Simulation summary

Crystal  Space group  Method  Result
Ca2NbN3  Cmc21  r2SCAN with spin-orbit coupling  r²SCAN spin-splitting energy ΔE at the VBM 6 meV; CBM spin splitting (r2SCAN) 0.000 meV; Rashba parameter at the conduction band minimum (r2SCAN) 0.01 eV Å; valence-band-edge valley splitting calculated with r²SCAN 6 meV
KBi3O4I2  Amm2  r2SCAN with spin-orbit coupling  r²SCAN spin-splitting energy ΔE at the VBM 5 meV; CBM spin splitting (r2SCAN) 338 meV; Rashba parameter at the conduction band minimum (r2SCAN) 1.90 eV Å; proportion of conduction band edge spin polarization along one axis, r2SCAN meta-GGA 56 %; r²SCAN-calculated overall uniaxial share of spin polarisation at the conduction band edge 51 %
CuSbTe2  P63mc  r2SCAN with spin-orbit coupling  r²SCAN spin-splitting energy ΔE at the VBM 108 meV; valence-band-edge Rashba constant calculated with r²SCAN 1.85 eV Å; single-axis spin fraction at the valence band edge in r²SCAN 50 %; overall uniaxial spin fraction at the valence band maximum in r²SCAN 50 %; CBM spin splitting (r2SCAN) 136 meV
Ag4SeS  Amm2  r2SCAN with spin-orbit coupling  r²SCAN spin-splitting energy ΔE at the VBM 0.000 meV; valence-band-edge Rashba constant calculated with r²SCAN 0.12 eV Å; single-axis spin fraction at the valence band edge in r²SCAN 100 %; overall uniaxial spin fraction at the valence band maximum in r²SCAN 100 %; CBM spin splitting (r2SCAN) 1 meV
TlGeI2Cl  Cm  r2SCAN with spin-orbit coupling  r²SCAN spin-splitting energy ΔE at the VBM 2 meV; valence-band-edge Rashba constant calculated with r²SCAN 0.28 eV Å; single-axis spin fraction at the valence band edge in r²SCAN 57 %; overall uniaxial spin fraction at the valence band maximum in r²SCAN 57 %; CBM spin splitting (r2SCAN) 54 meV
KLuZnPo3  Cmcm  r2SCAN with spin-orbit coupling  r²SCAN spin-splitting energy ΔE at the VBM 0.000 meV; valence-band-edge Rashba constant calculated with r²SCAN 0.00 eV Å; CBM spin splitting (r2SCAN) 0.000 meV; Rashba parameter at the conduction band minimum (r2SCAN) 0.00 eV Å; valence-band-edge valley splitting calculated with r²SCAN 0.000 meV
BiSCl  Pnma  r2SCAN with spin-orbit coupling  r²SCAN spin-splitting energy ΔE at the VBM 0.000 meV; valence-band-edge Rashba constant calculated with r²SCAN 0.00 eV Å; CBM spin splitting (r2SCAN) 0.000 meV; Rashba parameter at the conduction band minimum (r2SCAN) 0.00 eV Å; valence-band-edge valley splitting calculated with r²SCAN 0.000 meV
CsNa2Ag3P2  R-3m  r2SCAN with spin-orbit coupling  r²SCAN spin-splitting energy ΔE at the VBM 0.000 meV; valence-band-edge Rashba constant calculated with r²SCAN 0.00 eV Å; CBM spin splitting (r2SCAN) 0.000 meV; Rashba parameter at the conduction band minimum (r2SCAN) 0.00 eV Å; valence-band-edge valley splitting calculated with r²SCAN 0.000 meV